compound & case & method & remark & result \\
\hline
gaseous ScI2 & name: scandium diiodide & r2SCAN-D4//ωB97X-D3(BJ) & not checked against measurements & VIE 7.06 eV; IP_ad 6.70 eV; electron affinity E(optimized neutral) − E(optimized anion) 1.75 eV \\
gaseous Ru(dmbd)(CO) & name: carbonyl(2,3-dimethylbutadiene)ruthenium & r2SCAN-D4//ωB97X-D3(BJ) & not checked against measurements & VIE 7.28 eV; IP_ad 6.78 eV; EA (vertical) 0.48 eV; electron affinity E(optimized neutral) − E(optimized anion) 0.84 eV; anion vertical electron detachment energy (VEDE) 1.00 eV \\
gaseous SiPhCl3 & name: trichloro(phenyl)silane & PBE0-D3(BJ)//ωB97X-D3(BJ) & not checked against measurements & VIE 9.50 eV; IP_ad 9.21 eV; electron affinity E(optimized neutral) − E(optimized anion) 0.47 eV; anion vertical electron detachment energy (VEDE) 2.58 eV \\
gaseous B(OMe)2 & name: dimethoxoboron & r2SCAN-D4//ωB97X-D3(BJ) & not checked against measurements & VIE 7.97 eV; IP_ad 6.19 eV; EA (vertical) -0.02 eV; electron affinity E(optimized neutral) − E(optimized anion) 0.27 eV; anion vertical electron detachment energy (VEDE) 0.59 eV \\
gaseous WF6 & name: tungsten hexafluoride & PBE0-D3(BJ)//ωB97X-D3(BJ) & not checked against measurements & VIE 15.04 eV; IP_ad 13.70 eV; EA (vertical) 2.49 eV; electron affinity E(optimized neutral) − E(optimized anion) 2.97 eV; anion vertical electron detachment energy (VEDE) 3.56 eV \\
gaseous SbCl4 & name: antimony tetrachloride & PBE0-D3(BJ)//ωB97X-D3(BJ) & not checked against measurements & VIE 9.43 eV; IP_ad 8.28 eV; EA (vertical) 3.49 eV; electron affinity E(optimized neutral) − E(optimized anion) 4.34 eV; anion vertical electron detachment energy (VEDE) 4.87 eV \\
gaseous GeHFCl2 & name: dichlorofluorogermane & PBE0-D3(BJ)//ωB97X-D3(BJ) & - & VIE 11.83 eV \\
gaseous AlCl & name: aluminium monochloride & B2GP-PLYP-D3(BJ)//ωB97X-D3(BJ) & - & VIE 9.24 eV; IP_ad 9.13 eV \\